r2SCAN run on amorphous Zr₄₁Si₁₁N₄₈ with one Zr atom replaced by Re, mean over sites (remark: a learned potential made the glass) finished: Bader charge of Re = 1.16 e, Bader region volume of the Re atom = 15.6 Å3, m_Re = 0 μ_B, nearest-neighbour distance from Re = 1.98 Å
r2SCAN run on 2H-WSe₂ (P6₃/mmc, hexagonal), hydrogen at an interstitial site next to rhenium substituting for tungsten, 2H polytype, at the measured lattice, charge 0, atom: Re with 6 Se at 2.44 to 2.58 Å and 2 W at 2.97 to 2.99 Å, part of the defect finished: ground-state partial charge on rhenium from Bader analysis = 0.54 e
r2SCAN+rVV10 run on Re adatom on a free-standing 1T-PtS₂ monolayer containing a single top-layer S vacancy, where it lands from above finished: Bader charge of Re = 0.75 e, Hirshfeld moment on Re = 2.92 μ_B, M_tot = 3 μ_B, minimum Re–Pt distance = 2.49 Å
r2SCAN run on orthorhombic IrSi (Pnma, orthorhombic), rhenium substituting for silicon finished: Bader charge on Re = 0.83 e, Re site moment, m(Re) = 0 μ_B, trace of the relaxation volume tensor = 6.7 Å3, minimum Re-Ir distance = 2.42 Å, minimum Re-Si distance = 2.80 Å